Simulation summary

Within r2SCAN meta-GGA, B on Si's site next to N on C's site in 4H-SiC (P63mc) (in its lowest form at each charge) (remark: not checked against measurements) is found to have a P_min (q = 0), lowest principal value of the elastic dipole tensor P_ij (P > 0 for expansion) of -14.8 eV, an intermediate principal elastic dipole component, charge 0 (sign convention: positive = expansive) of -14.8 eV and an elastic dipole tensor, max. principal value (q = 0, > 0 for expansion) of -0.3 eV.